Simulation summary

Task: estimate the r2SCAN with HSE06 band edges result for Li incorporated on the Sr sublattice in monoclinic Sr₂TiO(PO₄)₂ in Cc (4a (0, 0.38, 0.5)) (remark: further charges may be stable).
Answer: emission width at 300 K (electron capture at charge 0) 0.81 eV

Q: What does r2SCAN+rVV10 give for the orthorhombic Cs₂MgCl₄(101) surface in Pnma (terminated by 2 Cl, with Cs and Cl beneath, from the bulk band edges)?
A: The electron affinity is 1.33 eV.